With r2SCAN, we obtain for WOsSi3 (space group I4mm) a net magnetic moment of 0.00 μB/atom.
Calculations on Ti2S3 (space group C2/m) with r2SCAN+rVV10 (remark: the magnetic order is undecided) yield a net magnetic moment of 0.02 μB/atom.
Calculations on NiHfSe4 (space group P63/mmc) with r2SCAN+rVV10 yield a net magnetic moment of 0.00 μB/atom.
With r2SCAN, we obtain for Ca3FeO4 (space group Pmmm) a net magnetic moment of 0.00 μB/atom.
Calculations on Nb3Mn2C (space group P4132) with r2SCAN yield a net magnetic moment of 0.00 μB/atom.
Calculations on MnAuNbS4 (space group I222) with HSE06+D3 yield a net magnetic moment of 0.00 μB/atom.
Calculations on ScCoBi7 (space group R3m) with r2SCAN+rVV10 yield a net magnetic moment of 0.09 μB/atom.
With r2SCAN+rVV10, we obtain for BiRuTaO7 (space group P1) a net magnetic moment of 0.02 μB/atom.
With r2SCAN, we obtain for Sr3Mo2Al3 (space group Cmcm) (remark: the magnetic order is undecided) a net magnetic moment of 0.02 μB/atom.
Calculations on CaYH4 (space group P4/mmm) with r2SCAN yield a net magnetic moment of 0.00 μB/atom.
With r2SCAN+rVV10, we obtain for PtGeSe (space group Pmn21) a net magnetic moment of 0.00 μB/atom.
With r2SCAN, we obtain for B1 ScSb a net magnetic moment of 0.00 μB/atom.